Computed values

[r²SCAN] La2Ni3 on ZnS(110): interface energy = -2.16 J m⁻²
[r²SCAN] Ta3B4 on BAs(110): interface energy = 1.93 J m⁻²
[r²SCAN] Si(100)/WSi2 interface, with segregated Ti: interface energy = 1.42 J m⁻²
[r²SCAN] AlN(0001)/VPt interface: interface energy = 2.08 J m⁻²
[r²SCAN] InAs(100)/RhAs interface: interface energy = 0.84 J m⁻²
[r²SCAN] CdTe(001)/HfRu interface: interface energy = 1.03 J m⁻²
[r²SCAN] InGaP2(110)/Hf5Si3 interface: interface energy = 0.24 J m⁻²
[r²SCAN] AlGaSb2(001)/VNi2Ga interface: interface energy = 0.72 J m⁻²
[r²SCAN] Ni on 3C-SiC(001): interface energy = 1.16 J m⁻²
[r²SCAN] CdTe(001)/Mo2B interface: interface energy = 1.58 J m⁻²
[r²SCAN] GaSb(100)/Ti3Ir interface: interface energy = 0.37 J m⁻²
[r²SCAN] AlP(110)/Ni2In3 interface: interface energy = 1.20 J m⁻²